Calculated properties

| Formula | Space group | Functional | Remark | Result |
|---|---|---|---|---|
| CsKSb2STe2Se | P1 | AK13 | - | harmonic mean of the directional hole effective masses 4.062 m_e |
| MgGeSb2O8 | C2/m | WC | doubtful | harmonic mean of the directional hole effective masses 1.228 m_e |
| NaMgTlF₄ | I4mm, No. 107 | optB88-vdW | - | harmonic mean of the directional hole effective masses 1.037 m_e |
| Li2MgZnN2 | R3m | r²SCAN | - | harmonic mean of the directional hole effective masses 0.524 m_e |
| Ni2SnO4 | Fd-3m | mBEEF | not the ground state | harmonic mean of the directional hole effective masses 2.123 m_e; highest spin magnetic moment among all atomic sites 1.663 μ_B |
| Be₂Cd₃STe₄ | Imm2, No. 44 | r²SCAN | - | harmonic mean of the directional hole effective masses 0.465 m_e; maximum phonon frequency at Γ (simulation cell) 515.7 cm^-1; mixing energy relative to Be₅STe₄ and Cd₅STe₄ in the Imm2 structure 21.22 meV/atom |
| RbMgBi | P4/nmm, No. 129 | TASK | doubtful | harmonic mean of the directional hole effective masses 0.542 m_e |
| NaLuTe₂ | R3̄m, No. 166 | GGA-PBEsol | - | harmonic mean of the directional hole effective masses 0.281 m_e; Hill shear modulus 20.71 GPa; VRH-averaged elastic modulus E 51.44 GPa; elastic stiffness c11 70.93 GPa; elastic stiffness c12 18.42 GPa; elastic stiffness c13 19.50 GPa |